Simulation summary

| Crystal | System | Functional | Remark | Result |
|---|---|---|---|---|
| the reaction O2* → 2 O* on Ru(0001) precovered with 2.9 PF3 per nm² | 1.02 nm² cell | RPBE//rev-vdW-DF2 | any barrier to entering the layer is left out; the saddle is mainly another motion than the bond's breaking | TS energy vs. gas-phase reactant -1.19 eV |
| surface reaction Al(CH$_{3}$)$_{2}$Cl(ads) → Al(CH$_{3}$)Cl(ads) + CH$_{3}$(ads) on Al/Ni-terminated NiAl(110) with preadsorbed Ni at a coverage of 22.4 nm⁻² | periodic surface cell of 0.94 square nanometres | r2SCAN+rVV10//rev-vdW-DF2 | the same calculation in rev-vdW-DF2 missed its lab check on clean surfaces' barriers; the surface itself rearranges; may include the slab's own magnetism | TS energy vs. gas-phase reactant -2.58 eV; coverage-induced shift of the transition-state energy from its clean-surface value, both relative to the gas phase -1.56 eV |
| reaction Ti(CH3)2Cp2* → Ti(CH2)(CH3)Cp2* + H* on Si-terminated C54-TiSi2(111) precovered with 13.2 H per nm² | periodic surface cell of 1.82 square nanometres | optB88-vdW//rev-vdW-DF2 | the same calculation in rev-vdW-DF2 missed its lab check on clean surfaces' barriers; the layer has a lower arrangement that the search missed; the barrier may be too high, as the path starts above the reactants' lowest state; the surface itself rearranges; counts from the reactant's rearranged layer; the top may be too high, as its layer is in a higher form than the reactant's; the search may have missed a lower arrangement of the layer; may include a further rebuilding of the surface; only an estimate, as no saddle converged | TS energy vs. gas-phase reactant 1.37 eV; coverage-induced shift of the transition-state energy from its clean-surface value, both relative to the gas phase 1.55 eV |
| reaction Mo(N(CH3)2)4* → Mo(N(CH3)2)3* + N(CH3)2* on Mo(110) precovered with 5.7 CH3 per nm² | periodic surface cell of 1.75 square nanometres | RPBE//rev-vdW-DF2 | any barrier to entering the layer is left out | TS energy vs. gas-phase reactant 4.17 eV |